hybrid DFT (HSE06) run on O vacancy near the interface of SiO2 on polar GaN surfaces, 4.8 Å into the amorphous SiO2 from interface 2, the N face, (000-1), of GaN against SiO2, at a site bonded to 2 Si (remark: one site in one model; a nearby site is lower; a lower state of another sort isn't counted; this method missed its lab check) finished: transition level above valence band of GaN (+2/0) = 1.19 eV, transition level below conduction band of GaN (+2/0) = 2.02 eV, transition level above valence band of amorphous SiO2 (+2/0) = 2.22 eV, transition level below conduction band of amorphous SiO2 (+2/0) = 5.25 eV
TASK run on N dangling bond (backed by two Si) near the interface of Si3N4 on the polar faces of GaN, 3.3 Å into the amorphous Si3N4 from interface 1, the Ga face, (0001), of GaN against Si3N4 (remark: one site in one model; one charge is only metastable; the glass itself may hold the carrier; the same calculation in HSE06 missed its lab check) finished: transition level above valence band of GaN (+1/0) = -0.61 eV
HISS run on N dangling bond with three Ga back bonds close to the interface of Al2O3 on (0001) GaN, 1.3 Å into the GaN from interface 2, the N face, (000-1), of GaN against Al2O3 (remark: one site in one model; the same calculation in HSE06 failed its lab check on Si and SiC) finished: transition level above valence band of GaN (0/-1) = 1.93 eV
DFT (r2SCAN) run on interstitial H near the pseudomorphic Al0.25Ga0.75N/GaN(0001) interface, 0.1 Å into the Al0.25Ga0.75N from interface 2, the N face, (000-1), of GaN against Al0.25Ga0.75N, bonded to 1 Ga + 1 N at charge +1, bonded to 1 Al + 2 Ga at charge -1 (remark: one site in one model; its depth differs with its charge; the same calculation in HSE06 missed its lab check) finished: transition level above valence band of GaN (+1/-1) = 2.16 eV
HISS run on N dangling bond with three Ga back bonds close to the interface of Al2SiO5 on (0001) GaN, 1.2 Å into the GaN from interface 2, the N face, (000-1), of GaN against Al2SiO5 (remark: one site in one model; the same calculation in HSE06 failed its lab check on Si and SiC) finished: transition level above valence band of GaN (+1/0) = 1.37 eV, transition level above valence band of GaN (0/-1) = 2.09 eV
HISS run on interstitial H near the interface of pseudomorphic Al0.5Ga0.5N on GaN(0001), 5.3 Å into the GaN from interface 1, the Ga face, (0001), of GaN against Al0.5Ga0.5N, bonded to 1 N at charge +1, bonded to 3 Ga at charge -1 (remark: one site in one model; a metastable level in HSE06; the same calculation in HSE06 missed its lab check) finished: transition level above valence band of GaN (0/-1) = 2.42 eV